Simulation summary

compound & symmetry & functional & result \\
\hline
Sc₂Cu₇ & R-3m, no. 166 & DFT (r2SCAN) & mean Bader basin volume (Sc) 11.6 Å³; mean Bader basin volume (Cu) 14.7 Å³ \\
Zr10Ir3Pt3 & P-62m & DFT (r2SCAN) & mean Bader basin volume (Zr) 15.2 Å³; mean Bader basin volume (Ir) 27.2 Å³; mean Bader basin volume (Pt) 26.6 Å³ \\
SbS₂ & C2/m, no. 12 & r²SCAN+rVV10 & mean Bader basin volume (Sb) 22.2 Å³; mean Bader basin volume (S) 24.8 Å³ \\
NaIn₂UBr₆ & R3, no. 146 & r²SCAN+U & mean Bader basin volume (Na) 9.9 Å³; mean Bader basin volume (In) 35.3 Å³; mean Bader basin volume (U) 22.9 Å³; mean Bader basin volume (Br) 42.8 Å³ \\
BaScAu & P4/nmm, no. 129 & DFT (r2SCAN) & mean Bader basin volume (Ba) 32.6 Å³; mean Bader basin volume (Sc) 13.8 Å³; mean Bader basin volume (Au) 44.2 Å³ \\
β-copper(I) antimonide & - & DFT (r2SCAN) & mean Bader basin volume (Cu) 12.7 Å³; mean Bader basin volume (Sb) 20.7 Å³ \\
Ba2Mg4Zn3Ga & P-4m2 & DFT (r2SCAN) & mean Bader basin volume (Ba) 30.1 Å³; mean Bader basin volume (Mg) 10.9 Å³; mean Bader basin volume (Zn) 40.4 Å³; mean Bader basin volume (Ga) 38.1 Å³ \\
FrLaHgS₃ & Cmcm, no. 63 & r²SCAN+rVV10 & mean Bader basin volume (Fr) 42.1 Å³; mean Bader basin volume (La) 20.9 Å³; mean Bader basin volume (Hg) 23.4 Å³; mean Bader basin volume (S) 33.0 Å³ \\
Rh3Zn2 & P4/mmm & DFT (r2SCAN) & mean Bader basin volume (Rh) 15.5 Å³; mean Bader basin volume (Zn) 10.3 Å³ \\
Cu4Au5Zn & P4/mmm & DFT (r2SCAN) & mean Bader basin volume (Cu) 10.9 Å³; mean Bader basin volume (Au) 18.5 Å³; mean Bader basin volume (Zn) 11.2 Å³ \\
HfTaCu₂Si₄ & P4mm, no. 99 & DFT (r2SCAN) & mean Bader basin volume (Hf) 13.3 Å³; mean Bader basin volume (Ta) 14.3 Å³; mean Bader basin volume (Cu) 11.8 Å³; mean Bader basin volume (Si) 16.1 Å³ \\
Sr2Cu(BO3)2 & P21/c & DFT (r2SCAN) & mean Bader basin volume (Sr) 16.8 Å³; mean Bader basin volume (Cu) 11.6 Å³; mean Bader basin volume (B) 1.5 Å³; mean Bader basin volume (O) 14.6 Å³ \\
Cu2SbF8 & C2/m & r²SCAN+U & mean Bader basin volume (Cu) 11.1 Å³; mean Bader basin volume (Sb) 8.3 Å³; mean Bader basin volume (F) 14.3 Å³ \\
Sc₁₁Pd₄Ga₉ & Cmmm, no. 65 & DFT (r2SCAN) & mean Bader basin volume (Sc) 11.8 Å³; mean Bader basin volume (Pd) 23.0 Å³; mean Bader basin volume (Ga) 24.4 Å³ \\
Ge2SbTe4 & C2/m & r²SCAN+rVV10 & mean Bader basin volume (Ge) 19.2 Å³; mean Bader basin volume (Sb) 25.1 Å³; mean Bader basin volume (Te) 36.8 Å³ \\
SrY₂Al₉ & R-3m, no. 166 & DFT (r2SCAN) & mean Bader basin volume (Sr) 18.9 Å³; mean Bader basin volume (Y) 17.5 Å³; mean Bader basin volume (Al) 21.0 Å³ \\
CrNiB₃ & Cmcm, no. 63 & DFT (r2SCAN) & mean Bader basin volume (Cr) 8.1 Å³; mean Bader basin volume (Ni) 9.2 Å³; mean Bader basin volume (B) 7.3 Å³ \\
BaSrMgAsP & Cmc2₁, no. 36 & r²SCAN+rVV10 & mean Bader basin volume (Ba) 30.2 Å³; mean Bader basin volume (Sr) 19.5 Å³; mean Bader basin volume (Mg) 7.3 Å³; mean Bader basin volume (As) 47.7 Å³; mean Bader basin volume (P) 40.5 Å³ \\
Mn₃FeSe₆ & R3, no. 146 & DFT (r2SCAN) & mean Bader basin volume (Mn) 11.2 Å³; mean Bader basin volume (Fe) 11.2 Å³; mean Bader basin volume (Se) 26.9 Å³ \\
Ba7Ir12B12 & R-3m & DFT (r2SCAN) & mean Bader basin volume (Ba) 27.7 Å³; mean Bader basin volume (Ir) 21.4 Å³; mean Bader basin volume (B) 9.1 Å³ \\
TlCaBrCl2 & Cmcm & r²SCAN+rVV10 & mean Bader basin volume (Tl) 30.3 Å³; mean Bader basin volume (Ca) 13.2 Å³; mean Bader basin volume (Br) 36.9 Å³; mean Bader basin volume (Cl) 31.8 Å³ \\
MnFeCo14 & Cmmm & DFT (r2SCAN) & mean Bader basin volume (Mn) 10.4 Å³; mean Bader basin volume (Fe) 10.8 Å³; mean Bader basin volume (Co) 11.2 Å³ \\
BaCoGe₂ & Cmcm, no. 63 & DFT (r2SCAN) & mean Bader basin volume (Ba) 25.4 Å³; mean Bader basin volume (Co) 16.1 Å³; mean Bader basin volume (Ge) 24.1 Å³ \\
SrSn2Se3 & Pmc21 & r²SCAN+rVV10 & mean Bader basin volume (Sr) 19.4 Å³; mean Bader basin volume (Sn) 24.5 Å³; mean Bader basin volume (Se) 33.5 Å³ \\